DFT results

compound & case & method & remark & result \\
\hline
amorphous SiO2 with 1.4 free OH per nm² & one impact of a neutral 25 eV Cl atom, incident along the normal, on a line that passes 0.34 Å from O 0.6 Å below the top and 1.46 Å from Si 1.2 Å below the top, slab at 0 K, depths below the host's highest atom, negative above it & r²SCAN molecular dynamics & one trajectory, not a mean; a learned potential made the glass & projectile KE after 37.7 fs 3.39 eV; projectile KE after 53.5 fs 2.51 eV; projectile KE after 95.8 fs 0.93 eV; projectile KE after 170 fs 0.38 eV; projectile KE after 207.2 fs 0.60 eV; projectile KE after 265.7 fs 0.90 eV \\
clean W(100) surface & one impact of a neutral 25 eV He atom, 0 K slab, normal-incidence trajectory whose line lies 1.81 Å and 1.89 Å from two W atoms at the top, taken at the projectile's force maximum & r²SCAN molecular dynamics & the total energy wasn't well conserved; one trajectory, not a mean & kinetic energy E$_{kin}$ of the bombarding particle 0.74 eV \\
clean Ru(0001) surface & one impact of a neutral 25 eV H atom, target at 0 K, bombarded at normal incidence, line of incidence 0.77 Å from Ru in the surface plane and 1.30 Å from Ru 2.0 Å beneath it, depth zero at the highest host atom, negative on the vacuum side & r²SCAN molecular dynamics & one trajectory, not a mean; leaves out the loss to the electrons, which may be larger & projectile KE after 5.7 fs 25.61 eV; projectile KE after 6.6 fs 24.16 eV; projectile KE after 7.7 fs 6.40 eV; projectile KE after 7.8 fs 7.92 eV; projectile KE after 9.8 fs 22.30 eV; projectile KE after 11.7 fs 26.48 eV \\
H-terminated Si(100)-(2×1) (one H per dimer atom) & one impact of a neutral 25 eV H atom, normal-incidence trajectory, lateral offset 1.92 Å from Si (1.2 Å below top) and 0.14 Å from Si (2.5 Å below top), T = 0 K, depths from the top host atom (positive into the slab) & r²SCAN molecular dynamics & the pseudopotentials make the closest collision's repulsion too low; one trajectory, not a mean & projectile KE after 0.1 fs 25.05 eV; projectile KE after 1 fs 25.08 eV; projectile KE after 1.9 fs 25.13 eV; projectile KE after 2.9 fs 25.22 eV; projectile KE after 3.8 fs 25.36 eV; projectile KE after 4.7 fs 25.37 eV \\